Relaxed structures from a DFT study of Co(acac)3 adsorbed on Co/Si-terminated CoSi(100) precovered with 20.5 Co per nm²

They can include metastable forms and reference structures, such as a clean host or a free molecule. Learned potentials proposed many of the starting structures, and made any amorphous part.

A slab (C15Co97H21O6Si64, net moment 51.6 μB), relaxed in rev-vdW-DF2 with the first 64 atoms held:
203
Lattice="12.4992 0 0 0 12.4992 0 0 0 30" pbc="T T F"
Co 0 2.219 6
Co 6.25 2.219 6
Co 3.125 5.344 6
Co 9.374 5.344 6
Co 0 8.469 6
Co 6.25 8.469 6
Co 3.125 11.594 6
Co 9.374 11.594 6
Si 0.983 0 6.055
Si 7.232 0 6.055
Si 4.107 3.125 6.055
Si 10.357 3.125 6.055
Si 0.983 6.25 6.055
Si 7.232 6.25 6.055
Si 4.107 9.374 6.055
Si 10.357 9.374 6.055
Si 4.687 0.58 6.874
Si 10.937 0.58 6.874
Co 2.468 1.562 6.929
Co 8.718 1.562 6.929
Si 1.562 3.704 6.874
Si 7.812 3.704 6.874
Co 5.593 4.687 6.929
Co 11.842 4.687 6.929
Si 4.687 6.829 6.874
Si 10.937 6.829 6.874
Co 2.468 7.812 6.929
Co 8.718 7.812 6.929
Si 1.562 9.954 6.874
Si 7.812 9.954 6.874
Co 5.593 10.937 6.929
Co 11.842 10.937 6.929
Co 4.687 2.468 8.21
Co 10.937 2.468 8.21
Co 1.562 5.593 8.21
Co 7.812 5.593 8.21
Co 4.687 8.718 8.21
Co 10.937 8.718 8.21
Co 1.562 11.842 8.21
Co 7.812 11.842 8.21
Si 0.58 1.562 8.264
Si 6.829 1.562 8.264
Si 3.704 4.687 8.264
Si 9.954 4.687 8.264
Si 0.58 7.812 8.264
Si 6.829 7.812 8.264
Si 3.704 10.937 8.264
Si 9.954 10.937 8.264
Co 5.344 0 9.139
Co 11.594 0 9.139
Si 3.125 0.983 9.084
Si 9.374 0.983 9.084
Co 2.219 3.125 9.139
Co 8.469 3.125 9.139
Si 0 4.107 9.084
Si 6.25 4.107 9.084
Co 5.344 6.25 9.139
Co 11.594 6.25 9.139
Si 3.125 7.232 9.084
Si 9.374 7.232 9.084
Co 2.219 9.374 9.139
Co 8.469 9.374 9.139
Si 0 10.357 9.084
Si 6.25 10.357 9.084
Co 0.001 2.216 10.416
Co 6.261 2.224 10.425
Co 3.129 5.343 10.42
Co 9.375 5.341 10.436
Co 6.259 8.464 10.424
Co 12.494 8.458 10.427
Co 3.128 11.588 10.419
Co 9.377 11.586 10.421
Si 7.242 0.006 10.467
Si 4.121 3.131 10.47
Si 10.36 3.133 10.471
Si 0.983 6.247 10.474
Si 7.245 6.243 10.491
Si 4.115 9.376 10.465
Si 10.359 9.359 10.486
Si 0.989 12.492 10.463
Si 4.68 0.58 11.284
Si 10.922 0.569 11.285
Co 2.484 1.552 11.322
Co 8.725 1.572 11.346
Si 1.549 3.701 11.284
Si 7.802 3.709 11.324
Si 4.681 6.823 11.294
Si 10.919 6.813 11.326
Co 2.471 7.804 11.344
Si 1.547 9.942 11.289
Si 7.808 9.944 11.3
Co 5.605 10.939 11.336
Co 11.848 10.923 11.343
Co 5.619 4.683 11.354
Co 11.844 4.681 11.36
Co 8.737 7.797 11.373
Co 4.72 2.469 12.597
Co 10.969 2.457 12.589
Co 1.58 5.585 12.604
Co 4.7 8.728 12.588
Co 10.944 8.699 12.637
Co 1.581 11.836 12.595
Co 7.84 11.854 12.595
Si 0.609 1.505 12.67
Si 6.862 1.537 12.712
Si 3.743 4.646 12.692
Co 7.846 5.593 12.665
Si 0.589 7.747 12.713
Si 6.858 7.76 12.701
Si 3.725 10.89 12.699
Si 9.975 10.883 12.705
Si 9.979 4.637 12.759
Co 5.283 0.02 13.484
Co 11.54 0.004 13.487
Si 3.154 1.022 13.526
Si 9.397 1.032 13.539
Co 2.181 3.113 13.454
Co 11.524 6.231 13.542
Co 5.293 6.269 13.489
Si 3.17 7.274 13.543
Co 2.154 9.375 13.486
Co 8.416 9.379 13.512
Si 0.028 10.397 13.547
Si 6.283 10.433 13.532
Co 8.404 3.156 13.565
Si 0.034 4.151 13.577
Si 6.28 4.194 13.656
Si 9.392 7.272 13.694
Co 6.284 8.547 14.735
Co 0.11 2.203 14.764
Co 6.327 2.237 14.809
Co 3.195 5.362 14.767
Co 0.069 8.503 14.807
Co 3.185 11.632 14.795
Co 9.456 11.635 14.802
Co 10.378 2.988 14.917
Co 9.404 5.308 14.906
Co 4.056 3.055 14.96
Co 0.949 6.195 14.97
Co 7.152 6.193 15.02
Co 4.032 9.346 14.965
Co 10.27 9.29 15.039
Co 0.919 12.425 14.988
Co 7.178 12.483 14.971
Co 2.372 1.588 15.606
Co 8.627 1.64 15.608
Co 1.633 3.883 15.615
Co 2.36 7.875 15.59
Co 5.457 11.038 15.589
Co 11.725 10.972 15.607
Co 4.692 0.795 15.687
Co 10.969 0.755 15.696
Co 11.792 4.689 15.728
Co 5.334 4.75 15.722
Co 4.734 7.095 15.733
Co 10.975 7.12 15.737
Co 8.434 8.018 15.729
Co 1.577 10.156 15.691
Co 7.784 10.254 15.662
Co 7.72 3.838 15.92
H 12.118 3.605 16.994
O 9.443 5.28 17.026
O 7.325 6.906 17.026
C 10.788 5.461 17.31
C 5.964 7.161 17.326
C 5.197 5.946 17.549
C 5.733 4.587 17.646
O 7.104 4.37 17.691
C 11.169 6.809 17.747
H 6.138 9.282 17.677
C 11.542 4.26 17.809
H 12.241 6.983 17.892
H 4.213 6.073 18.015
H 5.262 2.557 18.179
H 10.843 3.519 18.212
C 5.723 8.389 18.172
H 3.883 3.68 18.308
H 4.646 8.555 18.316
Co 8.2 5.791 18.386
C 4.966 3.577 18.464
H 12.328 4.526 18.527
C 10.319 7.655 18.524
H 11.815 9.22 18.535
H 10.125 9.777 18.692
O 9.151 7.349 18.927
C 10.838 8.992 18.981
H 6.213 8.263 19.151
H 5.202 3.717 19.535
O 9.162 4.61 19.505
O 6.918 6.199 19.719
H 10.914 8.995 20.08
H 9.686 2.285 20.699
C 8.838 4.248 20.688
C 6.855 5.691 20.89
H 4.76 6.021 21.195
C 9.746 3.209 21.294
H 10.788 3.557 21.252
C 7.74 4.736 21.407
C 5.708 6.199 21.727
H 5.805 7.287 21.858
H 9.478 2.985 22.333
H 7.57 4.362 22.414
H 5.669 5.717 22.71

A slab (C15Co97H21O6Si64, net moment 54.7 μB), relaxed in rev-vdW-DF2 with the first 64 atoms held:
203
Lattice="12.4992 0 0 0 12.4992 0 0 0 30" pbc="T T F"
Co 0 2.219 6
Co 6.25 2.219 6
Co 3.125 5.344 6
Co 9.374 5.344 6
Co 0 8.469 6
Co 6.25 8.469 6
Co 3.125 11.594 6
Co 9.374 11.594 6
Si 0.983 0 6.055
Si 7.232 0 6.055
Si 4.107 3.125 6.055
Si 10.357 3.125 6.055
Si 0.983 6.25 6.055
Si 7.232 6.25 6.055
Si 4.107 9.374 6.055
Si 10.357 9.374 6.055
Si 4.687 0.58 6.874
Si 10.937 0.58 6.874
Co 2.468 1.562 6.929
Co 8.718 1.562 6.929
Si 1.562 3.704 6.874
Si 7.812 3.704 6.874
Co 5.593 4.687 6.929
Co 11.842 4.687 6.929
Si 4.687 6.829 6.874
Si 10.937 6.829 6.874
Co 2.468 7.812 6.929
Co 8.718 7.812 6.929
Si 1.562 9.954 6.874
Si 7.812 9.954 6.874
Co 5.593 10.937 6.929
Co 11.842 10.937 6.929
Co 4.687 2.468 8.21
Co 10.937 2.468 8.21
Co 1.562 5.593 8.21
Co 7.812 5.593 8.21
Co 4.687 8.718 8.21
Co 10.937 8.718 8.21
Co 1.562 11.842 8.21
Co 7.812 11.842 8.21
Si 0.58 1.562 8.264
Si 6.829 1.562 8.264
Si 3.704 4.687 8.264
Si 9.954 4.687 8.264
Si 0.58 7.812 8.264
Si 6.829 7.812 8.264
Si 3.704 10.937 8.264
Si 9.954 10.937 8.264
Co 5.344 0 9.139
Co 11.594 0 9.139
Si 3.125 0.983 9.084
Si 9.374 0.983 9.084
Co 2.219 3.125 9.139
Co 8.469 3.125 9.139
Si 0 4.107 9.084
Si 6.25 4.107 9.084
Co 5.344 6.25 9.139
Co 11.594 6.25 9.139
Si 3.125 7.232 9.084
Si 9.374 7.232 9.084
Co 2.219 9.374 9.139
Co 8.469 9.374 9.139
Si 0 10.357 9.084
Si 6.25 10.357 9.084
Co 0.005 2.221 10.423
Co 6.256 2.214 10.42
Co 3.124 5.338 10.425
Co 9.381 5.344 10.427
Co 0.005 8.464 10.424
Co 6.248 8.458 10.425
Co 3.128 11.587 10.421
Co 9.376 11.588 10.422
Si 0.991 0.003 10.467
Si 4.117 3.121 10.465
Si 10.367 3.133 10.477
Si 0.992 6.249 10.481
Si 7.238 6.245 10.476
Si 4.111 9.364 10.478
Si 10.363 9.373 10.469
Si 7.238 12.493 10.47
Si 4.677 0.566 11.291
Si 10.925 0.581 11.286
Co 2.48 1.563 11.341
Co 8.731 1.557 11.335
Si 1.547 3.703 11.309
Si 7.803 3.7 11.296
Co 5.611 4.682 11.349
Si 4.668 6.815 11.314
Si 10.933 6.821 11.304
Co 8.724 7.8 11.35
Si 1.553 9.945 11.297
Si 7.797 9.941 11.293
Co 5.6 10.923 11.346
Co 11.85 10.937 11.337
Co 11.86 4.685 11.362
Co 2.483 7.804 11.361
Co 4.718 2.456 12.593
Co 10.966 2.469 12.607
Co 1.591 5.598 12.634
Co 7.827 5.58 12.618
Co 4.69 8.699 12.619
Co 10.949 8.723 12.598
Co 7.827 11.831 12.604
Co 1.586 11.852 12.594
Si 0.612 1.532 12.704
Si 6.856 1.507 12.68
Si 3.733 4.628 12.661
Si 9.994 4.649 12.726
Si 6.838 7.747 12.706
Si 0.609 7.762 12.703
Si 3.723 10.879 12.699
Si 9.97 10.885 12.703
Co 11.528 0.016 13.48
Si 3.157 1.029 13.547
Si 9.399 1.025 13.541
Co 2.182 3.139 13.518
Co 8.412 3.128 13.49
Co 5.271 6.25 13.533
Co 11.554 6.276 13.521
Co 2.152 9.384 13.508
Co 8.4 9.365 13.493
Si 0.026 10.429 13.536
Co 5.295 12.497 13.496
Si 6.252 4.149 13.603
Si 0.06 4.198 13.638
Si 9.422 7.267 13.552
Si 6.27 10.38 13.559
Si 3.134 7.288 13.687
Co 3.186 5.24 14.73
Co 6.348 2.174 14.782
Co 0.089 2.25 14.79
Co 9.443 5.37 14.814
Co 0.042 8.537 14.75
Co 6.293 8.456 14.807
Co 3.206 11.614 14.794
Co 9.435 11.622 14.804
Co 4.128 3.039 14.975
Co 10.31 3.067 14.969
Co 0.994 6.201 15.005
Co 7.18 6.192 14.979
Co 4.04 9.299 14.993
Co 10.287 9.332 14.978
Co 7.179 12.411 14.999
Co 0.92 12.49 14.966
Co 2.386 1.621 15.608
Co 8.614 1.6 15.614
Co 8.643 7.841 15.604
Co 5.472 10.973 15.619
Co 11.706 11.028 15.598
Co 4.704 0.757 15.699
Co 10.952 0.798 15.672
Co 7.827 3.885 15.653
Co 5.489 4.737 15.745
Co 11.651 4.739 15.697
Co 7.82 10.124 15.684
Co 1.518 10.271 15.665
Co 1.586 3.862 15.828
Co 4.61 6.986 15.771
Co 11.04 7.076 15.805
Co 2.208 8.052 15.752
O 1.187 6.952 17.069
C 12.34 7.086 17.4
O 1.07 4.369 17.54
O 3.858 6.73 17.491
C 12.216 4.504 17.598
C 11.611 5.836 17.558
C 5.14 6.417 17.699
C 5.518 5.004 17.804
H 12.444 9.176 17.916
H 11.832 2.427 17.993
H 5.758 8.463 18.031
H 6.572 4.836 18.063
H 10.64 5.905 18.061
H 7.075 7.256 18.174
H 6.142 2.481 18.291
H 10.424 3.491 18.278
C 12.039 8.239 18.328
C 11.517 3.412 18.369
C 4.63 4.043 18.416
C 6.01 7.449 18.371
H 4.456 1.91 18.522
H 10.956 8.364 18.472
Co 2.247 5.884 18.587
O 3.433 4.269 18.742
C 5.185 2.691 18.787
H 0.011 8.053 19.311
H 11.814 3.493 19.428
H 5.828 7.386 19.46
O 2.927 7.319 19.788
H 5.319 2.656 19.881
O 0.88 5.455 19.964
H 3.106 9.745 20.832
C 2.475 7.704 20.919
C 0.666 6.022 21.09
H 11.087 5.543 21.307
C 3.18 8.893 21.524
C 1.395 7.11 21.595
H 4.251 8.666 21.638
C 12.017 5.455 21.891
H 12.187 4.381 22.064
H 2.764 9.179 22.498
H 1.106 7.519 22.562
H 11.886 5.961 22.854

A slab (C15Co97H21O6Si64, net moment 51.6 μB), relaxed in rev-vdW-DF2 with the first 64 atoms held:
203
Lattice="12.4992 0 0 0 12.4992 0 0 0 30" pbc="T T F"
Co 0 2.219 6
Co 6.25 2.219 6
Co 3.125 5.344 6
Co 9.374 5.344 6
Co 0 8.469 6
Co 6.25 8.469 6
Co 3.125 11.594 6
Co 9.374 11.594 6
Si 0.983 0 6.055
Si 7.232 0 6.055
Si 4.107 3.125 6.055
Si 10.357 3.125 6.055
Si 0.983 6.25 6.055
Si 7.232 6.25 6.055
Si 4.107 9.374 6.055
Si 10.357 9.374 6.055
Si 4.687 0.58 6.874
Si 10.937 0.58 6.874
Co 2.468 1.562 6.929
Co 8.718 1.562 6.929
Si 1.562 3.704 6.874
Si 7.812 3.704 6.874
Co 5.593 4.687 6.929
Co 11.842 4.687 6.929
Si 4.687 6.829 6.874
Si 10.937 6.829 6.874
Co 2.468 7.812 6.929
Co 8.718 7.812 6.929
Si 1.562 9.954 6.874
Si 7.812 9.954 6.874
Co 5.593 10.937 6.929
Co 11.842 10.937 6.929
Co 4.687 2.468 8.21
Co 10.937 2.468 8.21
Co 1.562 5.593 8.21
Co 7.812 5.593 8.21
Co 4.687 8.718 8.21
Co 10.937 8.718 8.21
Co 1.562 11.842 8.21
Co 7.812 11.842 8.21
Si 0.58 1.562 8.264
Si 6.829 1.562 8.264
Si 3.704 4.687 8.264
Si 9.954 4.687 8.264
Si 0.58 7.812 8.264
Si 6.829 7.812 8.264
Si 3.704 10.937 8.264
Si 9.954 10.937 8.264
Co 5.344 0 9.139
Co 11.594 0 9.139
Si 3.125 0.983 9.084
Si 9.374 0.983 9.084
Co 2.219 3.125 9.139
Co 8.469 3.125 9.139
Si 0 4.107 9.084
Si 6.25 4.107 9.084
Co 5.344 6.25 9.139
Co 11.594 6.25 9.139
Si 3.125 7.232 9.084
Si 9.374 7.232 9.084
Co 2.219 9.374 9.139
Co 8.469 9.374 9.139
Si 0 10.357 9.084
Si 6.25 10.357 9.084
Co 0.009 2.215 10.424
Co 6.245 2.208 10.427
Co 3.128 5.336 10.421
Co 9.378 5.338 10.419
Co 0.012 8.473 10.425
Co 6.25 8.466 10.416
Co 3.125 11.59 10.436
Co 9.379 11.593 10.419
Si 4.109 3.11 10.486
Si 10.365 3.126 10.465
Si 7.238 6.243 10.464
Si 0.993 6.255 10.467
Si 4.111 9.383 10.471
Si 10.371 9.381 10.47
Si 0.995 12.493 10.491
Si 7.233 12.497 10.474
Si 4.669 0.563 11.326
Si 10.931 0.574 11.294
Co 8.721 1.554 11.344
Si 1.558 3.694 11.299
Si 7.796 3.693 11.289
Co 5.599 4.673 11.343
Co 11.854 4.689 11.336
Si 4.673 6.818 11.285
Si 10.929 6.83 11.284
Co 2.475 7.822 11.346
Co 8.733 7.802 11.322
Si 1.553 9.958 11.323
Si 7.798 9.951 11.284
Co 2.487 1.548 11.373
Co 5.594 10.93 11.36
Co 11.869 10.932 11.354
Co 4.694 2.45 12.637
Co 10.949 2.478 12.588
Co 1.59 5.605 12.595
Co 7.83 5.587 12.595
Co 4.719 8.706 12.589
Co 10.969 8.719 12.597
Co 7.829 11.835 12.604
Si 0.608 1.51 12.701
Si 6.839 1.497 12.713
Si 3.726 4.633 12.705
Si 9.974 4.641 12.699
Si 0.612 7.787 12.712
Si 6.858 7.755 12.67
Si 9.993 10.896 12.692
Co 1.596 11.843 12.665
Si 3.729 10.887 12.759
Co 11.542 0.019 13.489
Si 9.419 1.024 13.543
Co 2.166 3.129 13.512
Co 8.403 3.125 13.486
Si 6.277 4.147 13.547
Si 0.033 4.183 13.532
Co 5.29 6.253 13.487
Co 11.533 6.27 13.484
Si 3.147 7.282 13.539
Si 9.403 7.272 13.526
Co 8.431 9.363 13.454
Co 5.274 12.481 13.542
Co 2.154 9.406 13.565
Si 6.284 10.4 13.577
Si 3.142 1.022 13.694
Si 0.03 10.444 13.656
Co 0.034 2.297 14.735
Co 6.319 2.253 14.807
Co 3.206 5.385 14.802
Co 9.435 5.383 14.795
Co 0.077 8.486 14.809
Co 6.359 8.452 14.764
Co 9.444 11.611 14.767
Co 4.128 9.238 14.917
Co 3.154 11.557 14.906
Co 4.021 3.041 15.039
Co 10.282 3.096 14.965
Co 0.928 6.233 14.971
Co 7.168 6.176 14.988
Co 10.306 9.305 14.96
Co 0.902 12.442 15.019
Co 7.199 12.445 14.97
Co 8.61 1.626 15.59
Co 5.475 4.722 15.607
Co 11.707 4.788 15.588
Co 8.621 7.838 15.606
Co 2.377 7.889 15.608
Co 7.882 10.133 15.616
Co 10.983 0.845 15.732
Co 4.724 0.87 15.737
Co 2.185 1.769 15.729
Co 7.826 3.906 15.691
Co 1.535 4.004 15.662
Co 4.719 7.005 15.696
Co 10.942 7.045 15.687
Co 5.542 10.939 15.728
Co 11.583 10.999 15.722
Co 1.469 10.088 15.919
O 1.075 0.656 17.025
H 5.865 9.853 16.995
O 3.193 11.53 17.027
C 12.213 0.912 17.325
C 4.538 11.712 17.31
C 11.446 12.196 17.548
C 11.982 10.837 17.645
C 4.918 0.561 17.747
H 12.383 3.034 17.674
O 0.854 10.62 17.691
C 5.293 10.511 17.809
H 5.991 0.735 17.893
H 10.462 12.323 18.015
C 11.972 2.14 18.171
H 11.511 8.807 18.18
H 4.593 9.771 18.215
H 10.895 2.304 18.318
H 10.132 9.931 18.308
Co 1.949 12.041 18.386
C 4.068 1.407 18.523
H 5.565 2.971 18.538
C 11.215 9.827 18.464
H 6.08 10.777 18.526
H 3.874 3.53 18.683
O 2.899 1.1 18.927
C 4.585 2.745 18.979
H 12.465 2.016 19.148
H 11.452 9.969 19.535
O 2.91 10.861 19.506
O 0.666 12.45 19.717
H 4.654 2.752 20.078
H 3.445 8.544 20.704
C 2.589 10.504 20.691
C 0.605 11.946 20.89
H 11.009 12.274 21.193
C 3.498 9.468 21.3
H 4.539 9.82 21.264
C 1.491 10.995 21.409
C 11.955 12.454 21.724
H 12.051 1.044 21.853
H 3.226 9.241 22.337
H 1.323 10.625 22.419
H 11.917 11.975 22.709

A slab (C15Co97H21O6Si64, net moment 54.1 μB), relaxed in rev-vdW-DF2 with the first 64 atoms held:
203
Lattice="12.4992 0 0 0 12.4992 0 0 0 30" pbc="T T F"
Co 0 2.219 6
Co 6.25 2.219 6
Co 3.125 5.344 6
Co 9.374 5.344 6
Co 0 8.469 6
Co 6.25 8.469 6
Co 3.125 11.594 6
Co 9.374 11.594 6
Si 0.983 0 6.055
Si 7.232 0 6.055
Si 4.107 3.125 6.055
Si 10.357 3.125 6.055
Si 0.983 6.25 6.055
Si 7.232 6.25 6.055
Si 4.107 9.374 6.055
Si 10.357 9.374 6.055
Si 4.687 0.58 6.874
Si 10.937 0.58 6.874
Co 2.468 1.562 6.929
Co 8.718 1.562 6.929
Si 1.562 3.704 6.874
Si 7.812 3.704 6.874
Co 5.593 4.687 6.929
Co 11.842 4.687 6.929
Si 4.687 6.829 6.874
Si 10.937 6.829 6.874
Co 2.468 7.812 6.929
Co 8.718 7.812 6.929
Si 1.562 9.954 6.874
Si 7.812 9.954 6.874
Co 5.593 10.937 6.929
Co 11.842 10.937 6.929
Co 4.687 2.468 8.21
Co 10.937 2.468 8.21
Co 1.562 5.593 8.21
Co 7.812 5.593 8.21
Co 4.687 8.718 8.21
Co 10.937 8.718 8.21
Co 1.562 11.842 8.21
Co 7.812 11.842 8.21
Si 0.58 1.562 8.264
Si 6.829 1.562 8.264
Si 3.704 4.687 8.264
Si 9.954 4.687 8.264
Si 0.58 7.812 8.264
Si 6.829 7.812 8.264
Si 3.704 10.937 8.264
Si 9.954 10.937 8.264
Co 5.344 0 9.139
Co 11.594 0 9.139
Si 3.125 0.983 9.084
Si 9.374 0.983 9.084
Co 2.219 3.125 9.139
Co 8.469 3.125 9.139
Si 0 4.107 9.084
Si 6.25 4.107 9.084
Co 5.344 6.25 9.139
Co 11.594 6.25 9.139
Si 3.125 7.232 9.084
Si 9.374 7.232 9.084
Co 2.219 9.374 9.139
Co 8.469 9.374 9.139
Si 0 10.357 9.084
Si 6.25 10.357 9.084
Co 6.259 2.214 10.427
Co 12.496 2.212 10.427
Co 3.125 5.334 10.42
Co 9.377 5.338 10.424
Co 6.256 8.465 10.421
Co 12.496 8.464 10.419
Co 3.133 11.59 10.421
Co 9.382 11.598 10.428
Si 7.244 0.003 10.477
Si 4.116 3.118 10.472
Si 10.364 3.125 10.483
Si 0.985 6.241 10.471
Si 7.239 6.247 10.473
Si 4.117 9.37 10.465
Si 10.36 9.383 10.476
Si 0.992 12.494 10.464
Si 4.686 0.574 11.308
Si 10.923 0.579 11.313
Co 2.495 1.55 11.346
Si 1.548 3.69 11.306
Si 7.806 3.695 11.303
Co 5.602 4.676 11.345
Si 4.674 6.816 11.288
Si 10.922 6.822 11.295
Co 2.474 7.8 11.338
Co 8.723 7.808 11.341
Si 1.546 9.942 11.285
Si 7.806 9.953 11.293
Co 5.611 10.937 11.341
Co 8.734 1.559 11.364
Co 11.857 4.678 11.355
Co 11.843 10.941 11.354
Si 0.612 1.499 12.647
Co 4.717 2.467 12.615
Co 10.95 2.476 12.641
Co 1.573 5.586 12.605
Co 7.823 5.586 12.611
Co 4.706 8.706 12.591
Co 10.947 8.723 12.602
Co 1.593 11.826 12.594
Co 7.849 11.842 12.614
Si 6.862 1.508 12.719
Si 3.716 4.627 12.693
Si 9.982 4.638 12.708
Si 0.591 7.759 12.69
Si 6.845 7.758 12.708
Si 3.741 10.88 12.672
Si 9.981 10.908 12.762
Co 5.292 0.026 13.533
Co 11.547 0.02 13.535
Co 2.168 3.13 13.513
Co 8.43 3.132 13.52
Co 5.274 6.24 13.491
Co 11.524 6.252 13.492
Si 3.151 7.255 13.544
Co 2.164 9.368 13.48
Co 8.399 9.372 13.485
Si 0.024 10.395 13.549
Si 6.277 10.41 13.545
Si 3.165 1.034 13.598
Si 9.428 1.048 13.612
Si 6.277 4.135 13.562
Si 0.032 4.173 13.642
Si 9.394 7.279 13.556
Co 0.076 2.159 14.679
Co 3.226 11.551 14.739
Co 6.301 2.204 14.813
Co 3.161 5.324 14.793
Co 9.412 5.37 14.782
Co 0.07 8.479 14.792
Co 6.313 8.509 14.815
Co 9.51 11.691 14.895
Co 0.967 12.354 14.937
Co 4.055 3.021 14.994
Co 0.915 6.187 14.965
Co 7.146 6.219 14.995
Co 4.055 9.291 14.963
Co 10.274 9.361 14.971
Co 7.205 12.429 14.997
Co 10.322 3.065 15.099
Co 2.281 1.594 15.642
Co 8.556 1.655 15.639
Co 7.738 3.959 15.645
Co 5.43 4.758 15.597
Co 2.359 7.833 15.605
Co 8.581 7.886 15.624
Co 11.775 10.931 15.639
Co 5.5 10.969 15.594
Co 1.504 3.892 15.73
Co 11.624 4.845 15.709
Co 4.687 7.024 15.685
Co 10.893 7.106 15.651
Co 1.594 10.104 15.679
Co 7.857 10.174 15.676
Co 4.642 0.757 15.843
Co 11.133 0.788 15.882
O 2.306 0.704 17.308
C 10.944 3.64 17.334
C 10.796 2.17 17.491
O 0.887 3.729 17.492
C 3.57 0.272 17.585
O 11.859 1.366 17.564
C 12.188 4.367 17.57
H 10.063 4.173 17.707
H 3.016 10.678 17.676
C 4.571 1.268 17.852
H 8.656 2.199 17.946
H 5.57 0.909 18.133
H 0.51 6.262 18.17
H 4.696 11.02 18.186
C 3.662 11.402 18.2
H 9.489 0.637 18.295
C 9.592 1.731 18.311
H 5.085 4.505 18.326
C 4.222 2.55 18.442
H 6.3 3.185 18.353
H 11.24 6.129 18.417
Co 1.227 1.957 18.525
C 12.195 5.584 18.464
O 3.066 2.872 18.808
C 5.334 3.519 18.755
H 3.316 11.474 19.246
H 9.729 2.052 19.36
H 12.375 5.246 19.499
O 1.239 0.324 19.664
H 5.405 3.654 19.846
O 0.224 2.874 19.983
H 0.095 10.468 20.13
C 0.41 0.031 20.588
C 12.05 2.329 20.922
C 0.381 11.079 21
H 10.545 3.856 21.082
C 12.063 0.958 21.224
H 1.39 10.759 21.3
C 11.202 3.271 21.745
H 12.18 10.888 21.822
H 11.425 0.602 22.032
H 11.857 3.99 22.261
H 10.593 2.745 22.49
